We ran r2SCAN meta-GGA on a Zn atom (bonded to 4 O; 2.86 Å from the defect) at an O vacancy holding one H (charge -1; as H on metal; the missing O was bonded to 1 In, 1 Ga and 2 Zn; nearest metals In at 1.6 Å, Ga at 1.6 Å, Zn at 2.5 Å, Ga at 2.9 Å and Zn at 2.9 Å) in non-crystalline In–Ga–Zn oxide with [In]:[Ga]:[Zn] = 1:1:2 (remark: not checked against measurements; a learned potential made the glass; metals trap two of the electrons, and in HSE06 such forms are almost never as stable as charge +1; without the cell's charged background, about 0.2 eV higher per unit of positive charge; with the core hole its sign may differ) and found that its initial-state chemical shift of the Zn 1s binding energy from its mean in the defect-free film is -0.43 eV and its initial-state Zn 1s core-level binding energy shift relative to the same atom in the defect-free structure is 0.00 eV.
We ran rev-vdW-DF2 on the Co_Cu defect 1.8 Å below the Cu(100) surface (remark: a lower magnetic state may have been missed) and found that its vertical position of Co above the clean surface's outermost atoms is -1.74 Å, its Co offset from the lattice site is 0.01 Å, its Co–Cu NN distance is 2.49 Å, its Bader net atomic charge Q(Co) is 0.00 e and its maximum displacement of the host atoms is 0.02 Å.
We ran HSE06 on r²SCAN geometries on an O atom (of a hydroxyl; neighbours Ga at 1.96 Å (which has 5 O), In at 2.17 Å (6 O), In at 2.64 Å (7 O); H at 1.000 Å; 1.0 Å from the defect) at an O vacancy holding two H (charge +2; as one H on metal and a hydroxyl; the missing O was bonded to 1 In and 2 Ga; nearest metals Ga at 1.9 Å, In at 2.2 Å, Ga at 2.5 Å, Ga at 2.8 Å and Ga at 3.6 Å) in amorphous In-Ga oxide (In:Ga = 1:2) (remark: such values missed their lab check; a learned potential made the glass) and found that its ¹⁷O quadrupolar coupling constant C_Q is 4.87 MHz and its electric-field-gradient (EFG) asymmetry η is 0.64.
We ran HISS on an oxygen–zinc divacancy (V_O–V_Zn) in wurtzite ZnO (total magnetic moment 1 μB for q = +1 and 0 μB for q = 0) (remark: such values missed their lab check) and found that its Eem^vert (e⁻ capture, initial q = +1) is 1.41 eV, its E_abs for electron photoemission to the conduction band from q = 0 (vertical) is 3.42 eV and its E_abs for hole photoemission to the valence band from q = +1 (vertical) is 2.05 eV.
We ran PBEsol on HSE06 geometries on an Al–Cl defect pair (Al_Si–Cl_C) in 4H-SiC (4H polytype, charge +1, spin 1/2, on the hexagonal site of C and the hexagonal site of Si, about Cs symmetry, nucleus: C with 4 Si at 1.88 to 1.89 Å, 4.39 Å from the atom with the most spin) and found that its ¹³C isotropic hyperfine parameter a_iso is 21.1 MHz, its anisotropic ¹³C HFC A_aniso (A∥ = A_iso + 2A_aniso) is 1.27 MHz and its site spin magnetisation (Voronoi-cell integration) is 0.014 electrons.
When an O atom (bonded to 1 Ga and 3 Zn at 1.91 to 2.08 Å) in non-crystalline In–Ga–Zn oxide with [In]:[Ga]:[Zn] = 2:1:2 (defect-free quenched configuration #7) is calculated with LAK on r²SCAN geometries (remark: such values missed their lab check; a learned potential made the glass), the ¹⁷O quadrupolar coupling constant C_Q is -2.44 MHz.
We ran r²SCAN with semicore states on the 48 Zn atoms in amorphous gallium zinc oxide with an atomic Ga:Zn ratio of 1:2 (defect-free quenched configuration #5) (remark: such values missed their lab check; a learned potential made the glass) and found that its average absolute nuclear quadrupole coupling constant C_Q of ⁶⁷Zn across all sites is 26.5 MHz, its average magnitude of C_Q(⁶⁷Zn) for the 3 Zn atoms bonded to 3 O is 56.0 MHz and its average magnitude of C_Q(⁶⁷Zn) for the 43 Zn atoms bonded to 4 O is 24.5 MHz.
We ran r²SCAN with semicore states on a Ga atom (bonded to 4 O at 1.83 to 1.86 Å) in amorphous In-Ga-Zn oxide (In:Ga:Zn = 1:3:2) (defect-free, quenched sample 6) (remark: such values missed their lab check; a learned potential made the glass) and found that its ⁷¹Ga quadrupolar coupling constant C_Q is 7.4 MHz.
When the gas-phase reaction of the iridium amidinate complex Ir(Me-amd)(CO)2 with atomic oxygen to form Ir(CH3NC(CH2)NCH3)(CO)2 and OH (Me-amd: N,N'-dimethylacetamidinate) is calculated with transition-state theory with Eckart tunneling on PW6B95-D3(BJ)//ωB97X-D3(BJ) (remark: not checked against measurements; overstated, as the saddle lies below the reactants), the log₁₀[k∞(100 °C)/(cm³ molec⁻¹ s⁻¹)] is -11.4, the log₁₀[k∞(200 °C)/(cm³ molec⁻¹ s⁻¹)] is -11.8, the log₁₀[k∞(300 °C)/(cm³ molec⁻¹ s⁻¹)] is -12.1 and the log₁₀[k∞(400 °C)/(cm³ molec⁻¹ s⁻¹)] is -12.2.
When a surface O atom (bonded to 3 Zr, and to Hf of the adsorbate; 0.6 Å below the adsorbate-free surface's top heavy atom) beside intact adsorbed HfBr4 on hydroxylated monoclinic ZrO2 (-111) facet with 4.5 μ-OH groups per nm² (surface concentration Γ = 0.75 nm⁻²) is calculated with r²SCAN on r²SCAN+rVV10 geometries (remark: a bond of the surface opens), the Bader charge on O in the ground state is -1.37 e and the Bader charge of O with the core hole (hole charge included) is -0.84 e.
When polar orthorhombic Hf0.5Zr0.5O2 (space group Pca2_1) with 3.12% of the cations replaced by Sr and 3.12% by W (stress-free, one Hf15Zr15SrWO64 SQS, monodomain, 1 = long axis, 3 = polarization direction with fluorite as the nonpolar reference) is calculated with r2SCAN meta-GGA (remark: not checked against measurements), the elastic stiffness C11 is 301 GPa, the elastic stiffness C22 is 379 GPa, the elastic stiffness C33 is 368 GPa, the elastic stiffness C23 is 122 GPa, the elastic stiffness C13 is 85 GPa and the elastic stiffness C12 is 116 GPa.
We ran optB88-vdW//rev-vdW-DF2 on CF2C(O)CC(CF3)O(ads) on Rh(100) (remark: the same calculation in rev-vdW-DF2 missed its lab check) and found that its formation energy (gas-phase reference states: H2O, CH4, HF, H2) is 8.05 eV.